compound & system & method & formation energy E$_{f}$ [eV] \\
\hline
zinc blende SiC & neutral interstitial helium, 54-atom supercell, Si-rich conditions & DFT (PBEsol) & 2.79 \\